Simulation summary

Formula, Space group, System, measured, Method, Remark, Result
FrNbS4Tl2, I-42m, -, -, mBEEF, -, volume 34.2 A^3/atom
α-elemental tin, Fd-3m, shear strain of +4.5% between the [110] and [001] directions, -, optB88-vdW, -, DOS near E_F (about ±0.2 eV) 0.095 states/eV per atom; energy difference ΔE with respect to the unstrained lattice 5.472 meV/atom; σ_shear 1.070 GPa
MgScCu, P-62m, -, -, optB86b-vdW, -, E_f -0.16 eV per atom
Hf2TaNbSi2, Immm, -, -, PET-OMat-S (machine-learned potential), -, volume 18.0 A^3/atom
O3PtSi, C2/m, -, -, PBEsol, doubtful: it includes the strain energy of another functional's geometry, E_f -1.53 eV per atom
Ag2Cl6PbSn, R3, -, -, HSE06, -, calculated E_g 4.04 eV
W6IrNi, Pm-3, -, -, rev-vdW-DF2, -, E_f 0.05 eV per atom
ScRhCu4, F-43m, -, -, LDA, -, DOS near E_F (about ±0.2 eV) 0.656 states/eV per atom
Nb2Ni4Al3Ge3, I4/mmm, -, -, r2SCAN, -, volume 13.4 A^3/atom
Au3CaSi6Sr2, C2/m, -, -, r2SCAN, -, lowest optical-branch frequency at the BZ center (negative for an imaginary mode) 52.45 cm⁻¹
Sc6Ir3NiPd2, Cmmm, -, -, r2SCAN, -, D_calc 9.172 g/cm^3; average distance from each atom to its closest neighbor 2.777 Å; unit-cell parameter a 4.503 Å; unit-cell parameter b 13.50 Å; unit cell dimension c 6.659 Å; average distance d_avg from Pd to the 14 nearest atoms 2.997 Å
aluminium nitride (AlN), -, shear strain of +3% between the [1-100] and [11-20] directions, unstrained AlN (P63mc): band gap = 6.28 eV, HSE06, -, calculated smallest valence-to-conduction band gap at the same k-point 5.614 eV
FrRbAg2Te2, C2/m, -, -, PBEsol, -, volume 35.2 A^3/atom
H6K2Sn, P-3m1, -, -, HSE06, -, calculated E_g 1.88 eV
SrZn2GaSn, Imm2, -, -, r2SCAN, -, lowest optical-branch frequency at the BZ center (negative for an imaginary mode) 57.44 cm⁻¹
Ti2NP, R3m, -, -, RPA@r²SCAN, -, E_f -1.41 eV per atom
HfCuGe, P-6m2, on the lattice of HfCuSn, -, r2SCAN, -, calculated E_g 0.00 eV
Hf2SbW, P4/mmm, -, -, r2SCAN, -, "DOS near E_F (about ±0.2 eV) 0.670 states/eV per atom; average electron speed at the Fermi level 4.220 10⁵ m/s; free-carrier plasma energy averaged over all directions 4.591 eV; intraband plasma frequency ω_p (E ∥ ab) 3.896 eV; ħω_p,c 5.734 eV; direction-averaged ρλ 12.05 10⁻¹⁶ Ω m²"
F3OW, Cmcm, "+2.4% biaxial strain parallel to (100), zero out-of-plane strain", -, LDA, -, DOS near E_F (about ±0.2 eV) 0.875 states/eV per atom
GeO4Ti, F-43m, -, -, PBEsol+U, -, calculated E_g 4.51 eV
K3P, P6/mmm, -, -, LDA, -, E_f -0.22 eV per atom
PtCu3, Pm-3m, +1% uniaxial strain along [110], -, PBEsol, without LO-TO splitting, maximum zone-center phonon frequency (no LO-TO splitting) 240 cm⁻¹
RhVZn, P4/nmm, biaxially strained by -2% in the (001) plane, -, optB88-vdW, "doubtful: the average over energy may be far from the value at the Fermi level itself, and can even change the other way", DOS near E_F (about ±0.2 eV) 0.675 states/eV per atom
Br5Cs2MoO, I4mm, -, -, PBEsol+U, -, total magnetic moment per atom 0.11 μ_B/atom